Computed values

r2SCAN+rVV10 predicts that the reaction N-Ti(C5H5)(NMe2)2* + NH3 → N-Ti(C5H5)(NH2)(NMe2)* + HNMe2 (co-reactant's ligand exchange; following N-H* + TiCp(NMe2)3 → N-Ti(C5H5)(NMe2)2* + HNMe2; the grafted Ti is bonded to one N of the surface) on TiN(111), with a full layer of NH in the places of the next N (0.93 nm² cell) has a net Bader charge of the reacting Ti atom at the saddle point of 2.06 e and a net Bader charge of the reacting H atom at the saddle point of 0.50 e.
HSE predicts that a Re_{Ga} center in ZnGaInO4 (No. 10) (Ga and Zn ordered in rows, charge +1, spin 3/2, about C1 symmetry, nucleus: Ga with 4 O at 1.88 to 1.92 Å, 3.18 Å from the atom with the most spin) (remark: the isotropic part lacks core polarization) has an isotropic hf interaction constant a of ⁶⁹Ga of 49.6 MHz and a b(⁶⁹Ga) (axial hf term, A∥ = a + 2b) of 1.66 MHz.
r²SCAN predicts that a Mo_{Al} center in luzonite AlGa3As4 (No. 215) (chemically ordered alloy) (remark: the spin is unsure) has an unpaired electron count at charge +1 of 2, an unpaired electron count at charge -1 of 0.0 and an on-site magnetic moment of Mo in the +1 charge state, integrated over the PAW sphere of 1.71 μB.
DD-PBE0 on HSE06 geometries predicts that a nearest-neighbor F_{i}–Mn_{Ga} pair in wurtzite GaN (charge +2, spin 1/2, about Cs symmetry, nucleus: Ga with 4 N at 1.92 to 2.01 Å, 3.04 Å from the atom with the most spin, mean of 2 alike) (remark: may be spin-contaminated) has a ⁶⁹Ga quadrupole coupling constant of 24.7 MHz and a Voronoi spin population of the atom of 0.005 electrons.
LAK on r2SCAN geometries gives Si3Ge (P-4m2) with P on 0.521% of the Si sites (1.9×10²⁰ cm⁻³) (ordered alloy, periodic array of neutral dopants, site beside 4 Si, at the undoped r2SCAN lattice, site symmetry -42m, no spin-orbit coupling) (remark: not checked against measurements; another form is close in energy, and other methods may prefer it) a number of delocalised electrons contributed per dopant of 1.
r2SCAN+rVV10 gives the etch step (*Ge)GeF3 + H2O(g) → *GeH + GeF3(OH)(g) (H2O breaking the last Ge-Ge back bond) on Ge(111) with a monolayer of H (one on each outermost Ge atom) (periodic slab with a lateral area of 1.25 nm²) a newly formed Ge–H bond distance in the product state of 1.54 angstrom.
optB88-vdW on rev-vdW-DF2 geometries gives an ordered monolayer of the carboxylic acid C12H24O3 (R-COOH → RCOO* + ½ H2, R = 11-hydroxyundecyl) on clean Co(0001) (molecules packed at 5.44 per nm², 2 to a cell) (remark: not checked against measurements; uncertain by about 0.2 μB) a spin moment of the ferromagnetic slab after coating minus that before of -0.1 μB per molecule.
a collision-limit estimate on r2SCAN-D4//PBE0-D3(BJ) gives the gas-phase reaction AlMeCl2(SMe2) → AlMeCl2 + Me2S (remark: not checked against measurements) a log10(k∞,max/s⁻¹) at 200 °C of 6.9, a log10(k∞,max/s⁻¹) at 300 °C of 8.9 and a log10(k∞,max/s⁻¹) at 400 °C of 10.3.
r2SCAN+rVV10 gives the reaction Si-H + HCl → Si-Cl + H2 of one molecule with one Si-H bond in amorphous hydrogenated silicon with 10 at.% hydrogen content (simulated as H12Si108) (at the bond with the most stable TS found) (remark: barely checked against measurements; a learned potential made the glass; probably about 0.2 eV too low, to judge by coupled cluster on molecules; a higher saddle may lie on the way) an activation energy Ea from the lowest-energy pre-reaction state at the bond of 1.02 eV.
LAK on r2SCAN geometries gives an O atom (bonded to 2 Ga and 1 Zn at 1.84 to 2.16 Å) in a-In–Ga–Zn–O with cation ratio In:Ga:Zn = 1:3:6 (melt-quench model no. 5, without defects) (remark: such values missed their lab check; a learned potential made the glass; the sign means little, as η is near 1) a ¹⁷O quadrupole coupling C_Q (eQV_zz/h) of 4.19 MHz.
r²SCAN predicts that an O atom (bonded to 2 In and 2 Zn; 3.03 Å from the defect) at an O vacancy (charge +2; the missing O was bonded to 4 Zn; nearest metals Zn at 2.2 Å, Zn at 2.2 Å, Zn at 2.3 Å, Zn at 2.6 Å and In at 2.9 Å) in amorphous In-Zn oxide (In:Zn = 1:5) (remark: such values missed their lab check; a learned potential made the glass) has a ¹⁷O quadrupole coupling C_Q (eQV_zz/h) of -1.34 MHz and an EFG asymmetry parameter η of 0.82.
binary-encounter-Bethe (BEB) theory on Hartree-Fock orbitals with an ωB97M-V threshold gives gaseous GaF3 (name: gallium trifluoride) (remark: not checked against measurements; its ionization threshold is unsure) a total electron-impact ionization cross section at 15 eV of 0.00547 Å² and a total electron-impact ionization cross section at 20 eV of 0.617 Å².
transition-state theory with Eckart tunneling on ωB97M-V//ωB97X-D3(BJ) gives the protolytic ligand substitution of TaF5(g) with CH3C(O)OH(g) that produces Ta(CH3C(O)O)F4(g) and releases HF(g) (remark: this method missed its lab check on rates; overstated, as the saddle lies below the reactants) a log10(k∞/k_coll) at 100 °C of -2.9, a log10(k∞/k_coll) at 200 °C of -3.5, a log10(k∞/k_coll) at 300 °C of -3.8 and a log10(k∞/k_coll) at 400 °C of -4.1.
r2SCAN+rVV10 gives the reaction In-O + H2S → In-SH + H-O of one molecule with one In-O bond in In2O3 (amorphous) (at one 2.1 Å bond picked as typical, with the attacked In bonded to 5 O, and the leaving O to 4 In at angles of 99°, 106° and 126° to the bond, with the molecule beside it, before it reacts) (remark: a learned potential made the glass; other bonds change too) a net charge on the attacked In by Bader partitioning of 1.89 e, a net Bader charge on the departing O of -1.25 e, a Bader charge of the molecule-derived S of -0.11 e and a net Bader charge on the transferring H of 0.15 e.
HSE predicts that interstitial chlorine in amorphous gallium zinc oxide (Ga:Zn = 1:1) (EF = E_CBM, μ = ½E(Cl2)) (remark: a learned potential made the glass; not checked against measurements) has a standard deviation of the site-dependent formation energy for the charge state q = -1 of 0.51 eV.
r2SCAN on PBEsol geometries gives randomly placed Zn atoms on Al sites in Al (Fm-3m) (5.8 per 100 lattice sites) a rough proportion of the projected density of states (PDOS) at the Fermi energy due to aluminum of 90 % and a rough proportion of the projected density of states (PDOS) at the Fermi energy due to zinc of 10 %.
B3LYP-D4/C-PCM predicts that aqueous Si-O bond breaking by two HF etchant molecules in the Si(CH3)2(OH)-OSi(OH)3 cluster model of low-k carbon-doped oxide (3 more waters included explicitly, 1 mol dm⁻³ etchant with its components already associated, proceeds associatively) (remark: this method missed its lab check) has a G(top) − G(bottom) at 25 °C for the two points that set the ωB97M-V barrier of 55.4 kJ mol⁻¹.
HSE06 on r2SCAN geometries gives interstitially incorporated Ir in amorphous Sc2O3 (q = 0, mean over supercells) (remark: not checked against measurements; a learned potential made the glass) an energy barrier to migrate 10 Å from the most stable site of 2.25 eV.
rev-vdW-DF2//r2SCAN+rVV10 predicts that the reaction I* + H* → HI(g) (recombinative desorption) at two neighbouring top atoms (Ge-I and Ge-H) on otherwise H-terminated Si(111) (1.15 nm² slab cell) (remark: not checked against measurements) has an energy change of reaction, final state = separated products of 2.71 eV.
ωB97X-D3(BJ) gives an intermediate of the gas-phase protolysis Pt(acac)2 + (CH3)3CNH2 → Pt((CH3)3CNH)(acac) + Hacac (singlet, whose only reacting bonds are the old H-N and the new Pt-N, off the path; Hacac: acetylacetone (enol), acac: acetylacetonate) a Pt–O distance (bond broken in the reaction) of 3.43 angstrom, a Mayer bond order for the platinum–oxygen bond that undergoes cleavage in the reaction of 0.07, a H–N distance (bond broken in the reaction) of 1.03 angstrom, a Mayer bond order for the hydrogen–nitrogen bond that undergoes cleavage in the reaction of 0.91, a separation of the platinum and nitrogen atoms between which the reaction forms a bond of 2.06 angstrom and a platinum-nitrogen bond order from Mayer analysis for the bond that the reaction forms of 0.67.
transition-state theory on PBEsol with r2SCAN+rVV10's prefactor predicts that the isolated In adatom on Cu(111) at an A step (square microfacet) (remark: the same calculation in r2SCAN+rVV10 missed its lab check on barriers) has an edge-diffusion jump rate per path along the base of the step at 25 °C of 4e+09 s⁻¹, an edge-diffusion jump rate per path along the base of the step at 100 °C of 1.3e+10 s⁻¹ and an edge-diffusion jump rate per path along the base of the step at 250 °C of 5.5e+10 s⁻¹.
HSE predicts that a nearest-neighbor V_{C}–Mg_{C} pair in cubic diamond (C) (charge -1, spin 3/2, about C2h symmetry, nucleus: C with 4 C at 1.53 to 1.55 Å, 2.41 Å from the atom with the most spin, mean of 4 alike, the higher in isotropic coupling's size of 2 such) (remark: the ground state is unsure) has an A_iso(¹³C) of 6.95 MHz, a b(¹³C) (where A∥ = a + 2b) of 1.19 MHz, a Voronoi spin population of the atom of 0.025 electrons, a Ns↑ − Ns↓ in the atom's PAW sphere of 0.004 electrons and a PAW-sphere p spin population of the atom of 0.017 electrons.
HSE06 on r2SCAN geometries gives Na on Cd's site at the Te core of the Frank partial of interstitial type in CdTe (No. 216) (b = 1/3⟨111⟩, line direction ⟨110⟩, stacking fault on (111), lowest-energy core structure found, one defect per 18.5 Å of dislocation line) (remark: not checked against measurements) an equilibrium charge state q at the dislocation core for EF = E_VBM + Eg/2 of -1 e and a stable q (bulk site, EF − EV = Eg/2) of -1 e.
HISS gives Hg on Ti's site in rutile TiO2 (P42/mnm) (net spin 1 μB at charge +1 and 0 μB at charge 0) (remark: one charge is never the lowest (negative U); depends on the cell's size; such values missed their lab check) a vertical transition energy for radiative electron capture, initial charge state +1 of 1.79 eV and a vertical photoionization energy for electron emission from charge state 0 of 3.86 eV.
optB88-vdW//rev-vdW-DF2 predicts that the cleavage of adsorbed CH3CH2I to adsorbed CH2CH2I plus adsorbed H on Mo(110) precovered to 1.1 PhMe per nm² (simulation cell of 1.75 nm² in the surface plane) (remark: the same calculation in rev-vdW-DF2 missed its lab check on clean surfaces' barriers; an adsorbed state may be short-lived; the path may rise further; only an estimate, as no saddle converged; further bonds break past the saddle; the top lies below the separated reactants or products) has a reverse barrier referenced to the products adsorbed separately of -0.05 eV.
r²SCAN predicts that an O atom (bonded to 2 In and 2 Ga; 3.65 Å from the defect) at an O vacancy (charge +2; the missing O was bonded to 1 In and 2 Ga; nearest metals Ga at 2.1 Å, In at 2.1 Å, Ga at 2.2 Å, Ga at 2.6 Å and Ga at 3.4 Å) in amorphous oxide of In and Ga in the atomic ratio 1:2 (remark: such values missed their lab check; a learned potential made the glass; the sign means little, as η is near 1) has a ¹⁷O quadrupole coupling C_Q (eQV_zz/h) of -1.45 MHz and an EFG asymmetry parameter η of 0.96.
HSE06 ΔSCF on r2SCAN+rVV10 geometries predicts that a Co atom (bonded to 7 C, and to Zr of the surface) of intact adsorbed CoCp(CO)2 on bare, unpassivated (-111) surface of the monoclinic polymorph of ZrO2 (adsorbed at an areal density of 0.75/nm²) (remark: its lab check passed, but had no case like this; its calibration, in a metal, may not carry over; less sure, as electrons probably drifted into a level that the hole pulls down; less sure for a transition metal in a compound) has a Co 2p3/2 BE (vs. E_vac of the adsorbate-free surface, one-point calibration to experiment) of 785.17 eV.
ωB97M-V/C-PCM//B3LYP-D4 predicts that H3PO4 attack on cyclic SiF2O(SiH2O)2 (a molecular model of strained SiO2) in aqueous solution with cleavage of the Si–O bond at SiF2-O (3 added explicit waters, c(etchant) = 1 mol/L, along the associative path) (remark: this method missed its lab check) has a ΔG for forming the first intermediate, an adduct, from the separate reactants at 25 °C of 33.3 kJ mol⁻¹.
r2SCAN+rVV10 predicts that one H2O molecule in MgSiO3 (amorphous) (at one cell's bottleneck, in a ring of 2 Mg, 5 Si and 7 O atoms, centred 1.65 Å from the nearest atom of the undisturbed glass, closest contact H to O 1.65 Å) (remark: a learned potential made the glass; for the intact gas, which may also react with the glass; a lower path may be missing) has a hop length d over the migration barrier of 2.1 angstrom, a net displacement of the most displaced host atom in the barrier-crossing event of 1.0 angstrom, a single-hop migration barrier from the shallower site (coarser settings) of 0.09 eV and a single-jump Ea from the more stable side (coarser settings) of 1.09 eV.
r2SCAN on r2SCAN+rVV10 geometries gives reacted O3 (split into HO2 (with H from the slab, on S) and HOS (with SH from the slab, on Zn)) on zinc-blende ZnS(110) surface with one H2S for every top-layer Zn, a third of them dissociated into SH and H (adsorbed at an areal density of 0.82/nm²) (remark: the surface is metastable, as it has a lower form; other products may be lower) a vacuum level (VL) shift due to the adsorbate, referenced to the adsorbate-free surface of 0.24 eV.
r2SCAN+rVV10 predicts that polar orthorhombic ZrO2 (space group 29) with cation-site Be at 3.12% and compensating O vacancies on 1.56% of the O sublattice ((001)-oriented film at +2% epitaxial strain, biaxial, one Zr31BeO63 special quasirandom structure, uniform switching through the t-phase) (remark: not checked against measurements; the tetragonal structure is distorted) has a ΔE between final and initial polarization states, E_final − E_initial, with dopants kept on their original sites of 2.9 meV per formula unit and a spontaneous polarisation along c, taken as half the switched charge of 40.5 μC/cm².
B3LYP-D4/C-PCM predicts that the intermediate in the aqueous oxidation of the Ge-Si bond of GeH2(SiH3)-SiH3 (a cluster model of SiGe) by H2O2 (2 further explicit waters, etchant at 1 mol/L, multistep oxidation; at this point: with the bond whole) has a Ge(central)–Si(leaving) bond length of 2.417 angstrom.